Computed values

At the sX-LDA level, the (100) surface of Sr2HgAsSb in Cmc21 (4.6 Å film) shows a theoretical E$_{g}$ of 0.41 eV. At the DFT-r2SCAN level, a neutral Co-on-Ni antisite in NiCo2Te4 in I41/amd (28-atom cell) shows a mean radial shift ⟨Δr⟩ of the defect's first neighbours (negative if inward) of -0.034 Å and a maximum host-atom displacement Δr$_{max}$ of 0.034 Å. According to DFT-r2SCAN, a (110)-oriented surface of Mg$_{2}$CdN$_{2}$ in I4/mmm (slab thickness = 6.6 Å) has a mean nearest-neighbour distance of 2.103 Å, a film thickness t from the outermost nuclear positions of 5.013 Å and a shortest interatomic distance of 2.065 Å. According to DFT-r2SCAN, BaGa$_{2}$Al$_{4}$ in Cmmm has a ΔH$_{f}$ of -0.26 eV atom⁻¹.